{"compound": "AlBNP", "space_group": "P-6m2", "method": "PET-OMAD-S+D3(BJ) (machine-learned potential)", "atomic volume [Å3/atom]": 13.7}